| Crystal | Space group | System | Theory | Remark | Result |
|---|---|---|---|---|---|
| (Mg, Ti)-codoped w-GaN with Mg on 8.33% and Ti on 8.33% of cation sites | - | (0001) monodomain film, in-plane biaxial strain -2%, a single quasi-random Ga$_{40}$Mg$_4$Ti$_4$N$_{48}$ configuration | DFT-LDA | not checked against measurements | piezoelectric tensor component e$_{33}$ 0.72 C/m2; piezoelectric tensor component e$_{31}$ -0.65 C/m2; piezoelectric tensor component e$_{15}$ -0.39 C/m2; thin-film piezoelectric stress constant e31,f (clamped) -0.87 C/m2 |
| dissociation of adsorbed MoOBr$_4$ into adsorbed MoOBr$_3$ and Br on Mo(111) | - | - | harmonic transition-state theory on RPBE//rev-vdW-DF2 | no saddle, as the path falls straight to the products; a reactant or product has no intact minimum; further bonds break past the saddle | common logarithm of the rate constant of the back reaction in s⁻¹ per site, at 300 °C and unit coverages 8.7 |
| interstitially incorporated O$_2$ molecule in amorphous-phase InGaZnO$_4$ | - | void-adjacent site whose q = 0 configuration is triplet O$_2$ bound end-on to Zn, O–Zn = 2.46 Å, distal O not metal-bound | DD-PBE0 | a learned potential made the glass; not checked against measurements, and a related check on crystals missed; one site in one model | (0/−2) level's depth below the conduction band minimum 1.18 eV; (0/−1) level's depth below the conduction band minimum 1.69 eV; (−1/−2) level's depth below the conduction band minimum 0.67 eV |
| (B, Lu)-codoped AlN in the rocksalt structure (8.33% and 8.33% of cation sites, respectively) | - | stress-free, Al$_{40}$B$_4$Lu$_4$N$_{48}$ SQS supercell, one configuration | r²SCAN+rVV10 | this method missed its lab check | ΔE vs. wurtzite (B4) 321.5 meV per formula unit |
| tetragonal (P42/nmc) ZrO2 with Al on 12.5% of the cation sites and compensating vacancies on 3.12% of the O sites, with the dopants filling adjacent cation planes in turn, normal to the polar phase's a axis | - | stress-free, Zr28Al4O62 cell | r²SCAN+rVV10 | not checked against measurements | bulk modulus (Voigt–Reuss–Hill average) 145 GPa; arithmetic mean of the Voigt and Reuss shear moduli 54 GPa |
| gas-phase reaction WHF5 → WF5 + H | - | - | a collision-limit estimate on r²SCAN-D4//PBE0-D3(BJ) | not checked against measurements | log10(k∞,max/s⁻¹) at 200 °C -7.5; log10(k∞,max/s⁻¹) at 300 °C -3.2; log10(k∞,max/s⁻¹) at 400 °C -0.1 |
| NH$_2$/NH-terminated β-Si$_3$N$_4$(0001) (6.0 NH$_2$ nm⁻², 6.0 NH nm⁻²) | - | band of the antisymmetric deformation of CH3 bonded to Si (4 modes per cell) at the reacting site after the step N-H* + SiMe3Cl → N-SiMe2Cl* + CH4, slab model with a cell area of 1.5 nm² | GGA-PBEsol | not checked against measurements; the product may have lower forms; rough, from few k-points | in-plane infrared intensity I$_x$ + I$_y$ per cell 8.1 km/mol |
| Cu substituting for Co at the coincidence interface of Si-terminated CoSi2(111) with N-terminated WC-type TaN(0001) | - | most stable site, one solute atom per 0.86 nm², matched at 7:12 surface cells, rotated by 10.9°, TaN strained by -2.2% and -2.2% | r²SCAN | an idealized interface, with no sites tried inside the TaN; a lower structure may exist; the clean interface may be only metastable | distance from the Cu solute to the nearest N atom 2.35 Å; distance from the Cu solute to the nearest Si atom 2.37 Å; Bader charge of the copper solute -0.28 e; Cu solute Voronoi volume 11.9 Å^3 |
| nickel silicide NiSi | Pnma | carbon displaced off-center from the nickel lattice site | LAK + defect scattering theory | not checked against measurements | Δρ$_0$,avg/c in the dilute limit 29.5 μΩ cm per at.% |
| polar orthorhombic (Pca21) Hf0.5Zr0.5O2 with Be on 3.12% of the cation sites and compensating vacancies on 1.56% of the O sites | - | (001) film at +2% biaxial strain, one quasi-random Zr16Hf15BeO63 cell | r²SCAN+rVV10 | not checked against measurements | ε$_r$^S (static, mean) 24.8; clamped out-of-plane dielectric constant of the film (static) 25.9; mean electronic dielectric constant 4.79; static dielectric constant along the long a axis at fixed strain 20.6; clamped static relative permittivity along b 28.0; κ along the polar axis c (static, fixed strain) 25.9 |
| gas-phase reaction Ru(EtCp)(dmpd) + Si(OH)(NH2)3 → Ru(OSi(NH2)3)(EtCp) + Hdmpd | - | second reactant: a molecular model of a silanol on nitride; surface modeled: silicon nitride; Hdmpd: 2,4-dimethyl-1,3-pentadiene, dmpd: 2,4-dimethylpentadienyl | transition-state theory with Eckart tunneling on ωB97M-V//ωB97X-D3(BJ) | not checked against measurements; part of the path wasn't followed, so the barrier may be higher | log10 of the high-pressure-limit rate constant (cm³ molecule⁻¹ s⁻¹) at 100 °C -28.0; log10 of the high-pressure-limit rate constant (cm³ molecule⁻¹ s⁻¹) at 200 °C -25.6; log10 of the high-pressure-limit rate constant (cm³ molecule⁻¹ s⁻¹) at 300 °C -24.0; log10 of the high-pressure-limit rate constant (cm³ molecule⁻¹ s⁻¹) at 400 °C -22.9 |
| wurtzite GaN | P63mc | Al on Ga's site next to interstitial F, charge +1, Cs symmetry, local vibrational mode: the 4th highest of 7, mostly of atoms other than the defect's F and Al, in a phonon gap | r²SCAN | - | squared amplitude of the normalised mass-weighted eigenvector on one N atom at a distance of 1.53 Å from the defect F 0.32; fraction of the mode's kinetic energy on a nearby N atom 0.28; kinetic energy distribution (KED) fraction for the Al atom in the defect 0.08; mode kinetic energy fraction on N at 1.85 Å from the defect Al atom (higher value of 2 such neighbors) 0.03; proportion of the vibrational mode's kinetic energy carried by an N neighbour 1.85 Å away from the Al of the defect (lesser share of 2 such neighbours) 0.03 |
| amorphous Ga2O3 | - | O atom (bonded to 3 Ga; 3.15 Å from the defect) at an O vacancy (charge 0; the missing O was bonded to 3 Ga; nearest metals Ga at 1.6 Å, Ga at 1.6 Å, Ga at 3.0 Å, Ga at 3.1 Å and Ga at 3.8 Å) | r²SCAN | such values missed their lab check; a learned potential made the glass | ¹⁷O quadrupole coupling constant (C_Q) 5.92 MHz; asymmetry parameter η of the electric field gradient tensor 0.31 |
| GaP(001)-(2×2), H-covered | - | reaction Ga(CH3)3(g) + H* → Ga(CH3)2* + CH4(g) (exchange with a surface group; the molecule's C atom bonds to the surface group's H atom, and the rest of the molecule stays on the surface) at a surface P atom, one H per dimer, 1.18 nm² cell | rev-vdW-DF2//r²SCAN+rVV10 | not checked against measurements | adsorption energy of the reactant before it reacts (negative values mean binding) -0.77 eV; energy change on going from the separated reactants to the separated products -0.82 eV; reaction energy from separated reactants to adsorbed products, before desorption -0.96 eV; energy needed to release the adsorbed product into the gas phase 0.15 eV |
| isolated Zn⁰–Sr⁰ atom pair | - | Φ = V/V$_C$, with V$_C$ the bare-nucleus Coulomb repulsion, lowest electronic state found | scalar-relativistic r²SCAN | not checked against measurements | screening function of the repulsive pair potential at 1.2 Å 0.00407; screening function of the repulsive pair potential at 1.3 Å 0.00298; screening function of the repulsive pair potential at 1.4 Å 0.00221; screening function of the repulsive pair potential at 1.5 Å 0.00166; screening function of the repulsive pair potential at 1.6 Å 0.00127; screening function of the repulsive pair potential at 1.8 Å 0.000787 |
| hafnium ruthenium silicide HfRuSi | P-62m | r2SCAN-relaxed structure | r²SCAN | - | product of bulk resistivity and electron mean free path for current along a, with constant mean free path 44.4 ×10⁻¹⁶ Ω m²; (ρ₀λ)_c, constant mean free path 6.67 ×10⁻¹⁶ Ω m²; ρλ product (constant mean free path, from the direction-averaged conductivity) 15.4 ×10⁻¹⁶ Ω m² |
| amorphous HfO$_2$ with 6.7 OH/nm² | - | reaction O-H* + Hf(MeCp)2Me(OMe) → O-Hf(MeCp)2Me* + MeOH (Hf(MeCp)2Me(OMe) = methoxo(methyl)bis(methylcyclopentadienyl)hafnium) at a full inhibitor layer of acetylacetone (enol) (bound by Hacac + OH* → C5H7O2* + H2O; 3.3 per nm²), 1.19 nm² periodic slab model | HSE06-D3(BJ)//r²SCAN+rVV10 | not checked against measurements; a higher saddle may lie on the way; a lower path may exist; a spectator ligand has slipped on or left its metal; a surface atom is drawn up, over an unknown barrier; an unconfirmed saddle; one patch of a glass that a learned potential made | TS energy relative to separated reactants 2.49 eV; energy barrier with respect to the adsorbed state 3.30 eV; transition-state destabilization by the inhibitor (positive if raised), inhibited minus uninhibited surface at their respective best sites 3.34 eV |
| gas-phase dissociative electron attachment e⁻ + HfH(vinyl)3 → HfH(vinyl)2⁻ (rearranged) + C2H3 | - | - | PBE0-D3(BJ)//ωB97X-D3(BJ) | not checked against measurements | thermochemical onset at 0 K 3.01 eV |
| low-cristobalite SiO$_2$ (101) facet terminated by single silanols at 4.9/nm² | - | Hf atom (in Cl3HHfInO2; bonded to O and 3 Cl, and to O of the surface) of the adsorbed product of the step In-O-H* + HfCl4 → In-O-HfCl3* + HCl (earlier: InMe3 binds at O-H and loses Me as CH4, then H2O replaces the grafted group's Me with OH, releasing CH4 (twice)), adsorbate coverage of 0.61 per nm² | HSE06 ΔSCF on r²SCAN+rVV10 geometries | its lab check passed, but had no case like this; its calibration, in a metal, may not carry over; the product may have lower forms; less sure for a transition metal in a compound | Hf 4f7/2 core ionization energy (relative to the vacuum level of the surface with no adsorbate, calibrated using one experimental peak) 22.81 eV |
| barium palladium antimonide BaPd$_2$Sb$_2$ | I4/mmm | r2SCAN-relaxed structure | r²SCAN | without dispersion, so weakly bound layers or chains may lie too far apart | ⟨v$_F$⟩ 7.74 ×10⁵ m/s |
| gas-phase reaction SeH(hmds) → Se + SiMe3(NHSiMe3) | - | hmds: bis(trimethylsilyl)amido | PBE0-D3(BJ) | not checked against measurements | reaction enthalpy at 298 K 115.2 kJ mol⁻¹; entropy change of the reaction at 298 K and 1 bar 135 J/(mol K) |
| H/Si(001)-(2×1) (fully covered apart from the reacting sites) | - | band of the bend of SiH bonded to Cl and two Si (the higher in wavenumber of 2 such; one mode per cell) at the reacting site before the step Cl* + H* → HCl(g) (with one atom from each of two neighbouring top atoms that aren't dimerised (SiH-Cl and GeH-H); each site atom also has an outer H), slab model with a cell area of 2.4 nm² | GGA-PBEsol | not checked against measurements; rough, from few k-points | in-plane infrared intensity I$_x$ + I$_y$ per cell 2.7 km/mol |
| HCl adspecies on the Si-terminated (011) surface of PtSi (cell axes b < a < c) | - | - | rev-vdW-DF2 | - | Cl-H bond length of the adsorbed species 1.31 Å |
| GeAsSe | Pnna | $\mathrm{P_{i}}$ | r²SCAN+rVV10 with HSE06 band edges | a lower state may be missing | zero-phonon transition energy for electron capture by the q = 0 defect 1.24 eV; lattice relaxation energy for electron capture by the 0 charge state 0.28 eV; average vibrational quantum for electron capture by a centre of charge 0 19 meV; lower bound on the electron–phonon coupling strength (Huang–Rhys S) for electron capture at defect charge 0 14.7; classical barrier for nonradiative electron capture in the 0 charge state 0.84 eV; emission linewidth at 300 K for electron capture by the 0 charge state 0.29 eV |
| N on O's site in amorphous In-Ga oxide (In:Ga = 2:1) | - | charge +1, as N bonded to an O, with O bonded to Ga at 1.81 Å, and N bonded to Ga at 1.95 Å, In at 2.20 Å, In at 2.22 Å | r²SCAN | a learned potential made the glass | bond length d(O-N) 1.484 Å; wavenumber of the highest harmonic normal mode of the defect in a frozen host 877 cm-1; Bader effective charge of that O -0.86 e; Bader effective charge of that N -0.90 e |
| H$_3$PO$_4$-induced Si–O bond rupture in the HSQ model compound SiH$_2$(OH)–OSiH$_3$ in aqueous media | - | plus 3 explicit H2O, etchant conc. 1 M, proceeding associatively | r²SCAN-D4/SMD//B3LYP-D4 | this method missed its lab check | ΔG‡(25 °C, largest rise from reactants or any earlier minimum) 59.6 kJ mol⁻¹; log10 of the reaction rate per bond in 1/s from the Eyring equation at 25 °C with 1 M etchant 2.4 |
| dissociation of gas-phase BF$_3$(NH$_3$) on electron capture into neutral F and a loose fragment complex of overall formula BF$_2$(NH$_3$)⁻ | - | - | PBE0-D3(BJ)//ωB97X-D3(BJ) | not checked against measurements | thermochemical onset at 0 K 6.68 eV |
| acac adsorbed on Al-terminated θ-CuAl2(001) precovered with 10.9 O per nm² | - | 1.46 nm² cell, acac: acetylacetonate | r²SCAN+rVV10//rev-vdW-DF2 | the same calculation in rev-vdW-DF2 missed its lab check on clean surfaces; the surface itself rearranges; the layer has a lower arrangement that the search missed; may include a further rebuilding of the surface | formation energy (gas-phase references: CH$_4$, H$_2$O, H$_2$) 3.29 eV; adsorption energy penalty vs. the clean surface (positive = weaker binding) 0.22 eV |
| transition state 1 of the Si(NH$_2$)$_2$(OH)-N(SiH$_3$)$_2$ + HF$_2$⁻ reaction in water (Si-N cleavage, silicon nitride cluster model) | - | 3 further explicit waters, etchant at 1 mol/L, associative path; at this point: Si-F forms | B3LYP-D4/C-PCM | - | d(Si–N) for the bond to the leaving group 1.744 Å; absolute value of the imaginary frequency 131 cm-1; silicon–fluorine separation along the forming bond 2.362 Å; angle θ between the incipient bond and the bond to the leaving group (LG) 175 degrees |
| lone tantalum atom on a free-standing one-layer 1H-WS$_2$ membrane with a top-side S vacancy dimer | - | at the saddle point for penetration through the sheet | r²SCAN+rVV10 | the highest hop lies on one face, not in the crossing | z (mid-plane of the sheet = 0) -3.22 Å; net atomic charge of Ta from Bader analysis 0.95 e; Hirshfeld spin moment of Ta 2.86 μ_B; total magnetisation 3 μ_B; nearest-neighbour Ta–S distance 2.34 Å; E$_{def}$(sheet) 0.27 eV |
| Ru | Fm-3m | Ni_Ru at the ISF on the (111) plane | r²SCAN | - | Bader charge of Ni at the site nearest the fault plane 0.02 e; distance between nickel and its closest atom, for Ni on the site nearest the fault plane 2.618 Å; nickel Bader net charge away from the fault (bulk-like site) 0.02 e; shortest interatomic distance to Ni at a site far from the fault 2.666 Å; ΔV$_{rel}$ at a site remote from the fault plane -2.6 Å^3 |
| Ru in place of one Zr atom 4.6 Å below the Si-terminated ZrSi2(021) surface | - | axes c < a < b | RPBE on rescaled rev-vdW-DF2 geometries | the same calculation in rev-vdW-DF2 missed its lab check on pure metals | formation energy of substitutional Ru on the Zr site (referenced to the elemental solids) 2.49 eV |